- AlB$_{2}$N$_{3}$ (space group No. 36), at 12 GPa: optB88-vdW orientationally averaged effective hole mass (harmonic average) 1.248 mₑ
- Sb$_{2}$O$_{5}$ (space group No. 14), +1.6% biaxial strain in the (100) plane: SCAN orientationally averaged effective hole mass (harmonic average) 1.127 mₑ